First-principles data

formula, case, method, remark, result
surface reaction CH3C(CH)OH(ads) + O(ads) → CH3C(C)OH(ads) + OH(ads) on Ru(0001), -, harmonic transition-state theory on optB88-vdW//rev-vdW-DF2, the same calculation in rev-vdW-DF2 missed its lab check on barriers, "log10 of the forward reaction rate per site in s⁻¹ at unit coverages and 200 °C 0.7; log10 of the forward reaction rate per site in s⁻¹ at unit coverages and 300 °C 3.0; log10 of the forward reaction rate per site in s⁻¹ at unit coverages and 400 °C 4.7; log10(k_rev/s⁻¹) at 300 °C, per site at unit coverages 4.0"
CH3CH2CH2CH2* dissociation to CH3CH2CHCH2* + H* at the (211) surface of rhodium, -, harmonic transition-state theory on optB88-vdW//rev-vdW-DF2, the same calculation in rev-vdW-DF2 missed its lab check on barriers, "base-10 logarithm of the forward reaction rate constant in s⁻¹ at 200 °C 12.1; base-10 logarithm of the forward reaction rate constant in s⁻¹ at 300 °C 12.2; base-10 logarithm of the forward reaction rate constant in s⁻¹ at 400 °C 12.3; log10(k_rev/s⁻¹) at 300 °C, per site at unit coverages 7.7"
the reaction H2* + Br* → HBr* + H* on Si-terminated C54-TiSi2(111), -, harmonic transition-state theory on RPBE//rev-vdW-DF2, DFT didn't follow the whole path, "log10 of the forward reaction rate per site in s⁻¹ at unit coverages and 200 °C 0.0; log10 of the forward reaction rate per site in s⁻¹ at unit coverages and 300 °C 1.6; log10 of the forward reaction rate per site in s⁻¹ at unit coverages and 400 °C 2.7; log10(k_rev/s⁻¹) at 300 °C, per site at unit coverages 10.6"
reaction CoCp(CO)2* → Co(cyclo[CCHCHCHCH])(CO)2* + H* on Si-terminated CoSi2(111) precovered with 16.1 Si per nm², 1.49 nm² of surface per periodic cell, harmonic transition-state theory on optB88-vdW//rev-vdW-DF2, "the same calculation in rev-vdW-DF2 missed its lab check on clean surfaces' barriers; the barrier may be too high, as the path starts above the reactants' lowest state; the barrier may be too low, as DFT didn't follow the whole path; may be too fast, as any rise to the separated fragments isn't counted", base-10 logarithm of the forward reaction rate constant in s⁻¹ at 200 °C 5.6; base-10 logarithm of the forward reaction rate constant in s⁻¹ at 300 °C 7.0; base-10 logarithm of the forward reaction rate constant in s⁻¹ at 400 °C 8.0; log10 of the reaction probability per incident gas molecule at 300 °C -3.0
surface reaction cyclo[CH(SiI)CHCHCHCH](ads) → Cp(ads) + SiI(ads) on Si-terminated PtSi(011) in the b < a < c setting, -, harmonic transition-state theory on optB88-vdW//rev-vdW-DF2, the same calculation in rev-vdW-DF2 missed its lab check on barriers, "base-10 logarithm of the forward reaction rate constant in s⁻¹ at 200 °C 6.8; base-10 logarithm of the forward reaction rate constant in s⁻¹ at 300 °C 8.0; base-10 logarithm of the forward reaction rate constant in s⁻¹ at 400 °C 8.9; log10(k_rev/s⁻¹) at 300 °C, per site at unit coverages 11.1"
the reaction AlCl4* → AlCl3* + Cl* on Al-terminated Al3Ta(110), -, harmonic transition-state theory on rev-vdW-DF2, this method missed its lab check on barriers, "base-10 logarithm of the forward reaction rate constant in s⁻¹ at 200 °C 11.9; base-10 logarithm of the forward reaction rate constant in s⁻¹ at 300 °C 12.0; base-10 logarithm of the forward reaction rate constant in s⁻¹ at 400 °C 12.1; log10(k_rev/s⁻¹) at 300 °C, per site at unit coverages 10.0"
the reaction Ir(CH2CHCH2)* → Ir(CH2CCH2)* + H* on Si-terminated IrSi(011) (axes b < a < c), -, harmonic transition-state theory on optB88-vdW//rev-vdW-DF2, "the same calculation in rev-vdW-DF2 missed its lab check on barriers; the barrier may be too low, as DFT didn't follow the whole path", "base-10 logarithm of the forward reaction rate constant in s⁻¹ at 200 °C -0.6; base-10 logarithm of the forward reaction rate constant in s⁻¹ at 300 °C 1.7; base-10 logarithm of the forward reaction rate constant in s⁻¹ at 400 °C 3.3; log10(k_rev/s⁻¹) at 300 °C, per site at unit coverages 8.4"
decomposition Al(C2H5)Cl* → Al(C2H5)* + Cl* over Al-terminated γ-TiAl(110), -, harmonic transition-state theory on r2SCAN+rVV10//rev-vdW-DF2, the same calculation in rev-vdW-DF2 missed its lab check on barriers; the slab's lower magnetic state isn't used, "base-10 logarithm of the forward reaction rate constant in s⁻¹ at 200 °C 10.3; base-10 logarithm of the forward reaction rate constant in s⁻¹ at 300 °C 10.7; base-10 logarithm of the forward reaction rate constant in s⁻¹ at 400 °C 11.0; log10(k_rev/s⁻¹) at 300 °C, per site at unit coverages 11.9"
MoO(C2H5)Cl2* dissociation to MoO(C2H4)Cl2* + H* at the (110) surface of molybdenum, -, harmonic transition-state theory on r2SCAN+rVV10//rev-vdW-DF2, the same calculation in rev-vdW-DF2 missed its lab check on barriers, "base-10 logarithm of the forward reaction rate constant in s⁻¹ at 200 °C 8.9; base-10 logarithm of the forward reaction rate constant in s⁻¹ at 300 °C 9.6; base-10 logarithm of the forward reaction rate constant in s⁻¹ at 400 °C 10.1; log10(k_rev/s⁻¹) at 300 °C, per site at unit coverages 2.7"
reaction AlH(Cp)* → AlH* + (Cp)* on Al-terminated θ-CuAl2(001), -, harmonic transition-state theory on optB88-vdW//rev-vdW-DF2, the same calculation in rev-vdW-DF2 missed its lab check on barriers, "base-10 logarithm of the forward reaction rate constant in s⁻¹ at 200 °C 9.4; base-10 logarithm of the forward reaction rate constant in s⁻¹ at 300 °C 9.9; base-10 logarithm of the forward reaction rate constant in s⁻¹ at 400 °C 10.3; log10(k_rev/s⁻¹) at 300 °C, per site at unit coverages 8.6"
BO* dissociation to B* and O* on the Al-terminated RuAl(100) surface, -, harmonic transition-state theory on rev-vdW-DF2, this method missed its lab check on barriers, "base-10 logarithm of the forward reaction rate constant in s⁻¹ at 200 °C -7.1; base-10 logarithm of the forward reaction rate constant in s⁻¹ at 300 °C -3.7; base-10 logarithm of the forward reaction rate constant in s⁻¹ at 400 °C -1.2; log10(k_rev/s⁻¹) at 300 °C, per site at unit coverages 8.7"
Cl transfer from adsorbed SiCl3N(C(CH3)(NCH(CH3)2))(CH(CH3)2) to the Co/Si-terminated CoSi(100) surface (forming SiCl2N(C(CH3)(NCH(CH3)2))(CH(CH3)2)* and Cl*), -, harmonic transition-state theory on r2SCAN+rVV10//rev-vdW-DF2, "the same calculation in rev-vdW-DF2 missed its lab check on barriers; a lower, chelated state may have been missed; the slab's lower magnetic state isn't used", base-10 logarithm of the forward reaction rate constant in s⁻¹ at 200 °C 6.6; base-10 logarithm of the forward reaction rate constant in s⁻¹ at 300 °C 7.7; base-10 logarithm of the forward reaction rate constant in s⁻¹ at 400 °C 8.4
SiBr2Cl* → SiBr2* + Cl* on the Si-terminated (10-11) surface of hexagonal MoSi2, -, harmonic transition-state theory on r2SCAN+rVV10//rev-vdW-DF2, the same calculation in rev-vdW-DF2 missed its lab check on barriers; the surface itself rearranges, "base-10 logarithm of the forward reaction rate constant in s⁻¹ at 200 °C 8.5; base-10 logarithm of the forward reaction rate constant in s⁻¹ at 300 °C 9.3; base-10 logarithm of the forward reaction rate constant in s⁻¹ at 400 °C 9.8; log10(k_rev/s⁻¹) at 300 °C, per site at unit coverages 1.7"
reaction Zr(MeCp)* → Zr(cyclo[C(CH2)CHCHCHCH])* + H* on Si-terminated ZrSi2(021) (axes c < a < b), -, harmonic transition-state theory on RPBE//rev-vdW-DF2, "the barrier may be too low, as DFT didn't follow the whole path", "base-10 logarithm of the forward reaction rate constant in s⁻¹ at 200 °C -0.7; base-10 logarithm of the forward reaction rate constant in s⁻¹ at 300 °C 1.6; base-10 logarithm of the forward reaction rate constant in s⁻¹ at 400 °C 3.2; log10(k_rev/s⁻¹) at 300 °C, per site at unit coverages 2.1"
reaction Ni(iPr-dad)* → Ni* + iPr-dad* on Al/Ni-terminated NiAl(110), "iPr-dad: 1,4-diisopropyl-1,4-diazabutadiene", harmonic transition-state theory on r2SCAN+rVV10//rev-vdW-DF2, "the same calculation in rev-vdW-DF2 missed its lab check on barriers; only an estimate, as no saddle converged", "base-10 logarithm of the forward reaction rate constant in s⁻¹ at 200 °C 7.9; base-10 logarithm of the forward reaction rate constant in s⁻¹ at 300 °C 8.5; base-10 logarithm of the forward reaction rate constant in s⁻¹ at 400 °C 8.9; log10(k_rev/s⁻¹) at 300 °C, per site at unit coverages 11.6"
reaction cyclo[CH2CH2CH2CH2CH]* → cyclo[CH2CH2CH2CHCH]* + H* on Ni/Si-terminated NiSi(010) (axes b < a < c), -, harmonic transition-state theory on optB88-vdW//rev-vdW-DF2, the same calculation in rev-vdW-DF2 missed its lab check on barriers, "base-10 logarithm of the forward reaction rate constant in s⁻¹ at 200 °C 3.0; base-10 logarithm of the forward reaction rate constant in s⁻¹ at 300 °C 4.8; base-10 logarithm of the forward reaction rate constant in s⁻¹ at 400 °C 6.0; log10(k_rev/s⁻¹) at 300 °C, per site at unit coverages 0.8"
the reaction TiI* → Ti* + I* on Si/Ti-terminated Ti5Si3(0001), -, harmonic transition-state theory on optB88-vdW//rev-vdW-DF2, the same calculation in rev-vdW-DF2 missed its lab check on barriers; the saddle has no imaginary mode on a rigid slab, base-10 logarithm of the forward reaction rate constant in s⁻¹ at 200 °C 11.1; base-10 logarithm of the forward reaction rate constant in s⁻¹ at 300 °C 11.3; base-10 logarithm of the forward reaction rate constant in s⁻¹ at 400 °C 11.4
CH3CO* dissociation to CH3C* + O* at the (0001) surface of cobalt, -, harmonic transition-state theory on r2SCAN+rVV10//rev-vdW-DF2, the same calculation in rev-vdW-DF2 missed its lab check on barriers, "base-10 logarithm of the forward reaction rate constant in s⁻¹ at 200 °C 6.2; base-10 logarithm of the forward reaction rate constant in s⁻¹ at 300 °C 7.4; base-10 logarithm of the forward reaction rate constant in s⁻¹ at 400 °C 8.2; log10(k_rev/s⁻¹) at 300 °C, per site at unit coverages 2.8"
transfer of one oxygen atom from adsorbed CuO(acac) to the Cu(111) surface to leave adsorbed Cu(acac), acac: acetylacetonate, harmonic transition-state theory on rev-vdW-DF2, this method missed its lab check on barriers; the saddle has no imaginary mode on a rigid slab, "base-10 logarithm of the forward reaction rate constant in s⁻¹ at 200 °C 8.2; base-10 logarithm of the forward reaction rate constant in s⁻¹ at 300 °C 9.1; base-10 logarithm of the forward reaction rate constant in s⁻¹ at 400 °C 9.7; log10(k_rev/s⁻¹) at 300 °C, per site at unit coverages 10.5"
reaction TiCpN* → Ti(Cp)* + N* on N/Ti-terminated TiN(100), -, harmonic transition-state theory on rev-vdW-DF2, this method missed its lab check on barriers, "base-10 logarithm of the forward reaction rate constant in s⁻¹ at 200 °C -16.9; base-10 logarithm of the forward reaction rate constant in s⁻¹ at 300 °C -11.5; base-10 logarithm of the forward reaction rate constant in s⁻¹ at 400 °C -7.8; log10(k_rev/s⁻¹) at 300 °C, per site at unit coverages 11.9"
ScHI2* → ScI2* + H* on Al/Sc-terminated Al3Sc(111), -, harmonic transition-state theory on r2SCAN+rVV10//rev-vdW-DF2, the same calculation in rev-vdW-DF2 missed its lab check on barriers, "base-10 logarithm of the forward reaction rate constant in s⁻¹ at 200 °C 11.3; base-10 logarithm of the forward reaction rate constant in s⁻¹ at 300 °C 11.6; base-10 logarithm of the forward reaction rate constant in s⁻¹ at 400 °C 11.8; log10(k_rev/s⁻¹) at 300 °C, per site at unit coverages 10.8"
(CH3)3CNH(ads) → (CH3)3CN(ads) + H(ads) on Si-terminated Mo3Si(110), -, harmonic transition-state theory on r2SCAN+rVV10//rev-vdW-DF2, the same calculation in rev-vdW-DF2 missed its lab check on barriers, "base-10 logarithm of the forward reaction rate constant in s⁻¹ at 200 °C 1.6; base-10 logarithm of the forward reaction rate constant in s⁻¹ at 300 °C 3.6; base-10 logarithm of the forward reaction rate constant in s⁻¹ at 400 °C 5.1; log10(k_rev/s⁻¹) at 300 °C, per site at unit coverages 5.0"
reaction Hf(N(CH3)2)4(NH)* → Hf(N(CH3)2)4* + NH* on Hf/N-terminated HfN(100), -, harmonic transition-state theory on RPBE//rev-vdW-DF2, the program warned about an electronic state, "base-10 logarithm of the forward reaction rate constant in s⁻¹ at 200 °C -7.2; base-10 logarithm of the forward reaction rate constant in s⁻¹ at 300 °C -3.7; base-10 logarithm of the forward reaction rate constant in s⁻¹ at 400 °C -1.1; log10(k_rev/s⁻¹) at 300 °C, per site at unit coverages 8.5"
the reaction cyclo[CCH2CH2CHCHCH2CH2CH]* + O* → cyclo[CCH2CH2CCHCH2CH2CH]* + OH* on Ir(211), -, harmonic transition-state theory on RPBE//rev-vdW-DF2, -, "log10 of the forward reaction rate per site in s⁻¹ at unit coverages and 200 °C -4.7; log10 of the forward reaction rate per site in s⁻¹ at unit coverages and 300 °C -1.6; log10 of the forward reaction rate per site in s⁻¹ at unit coverages and 400 °C 0.6; log10(k_rev/s⁻¹) at 300 °C, per site at unit coverages -1.2"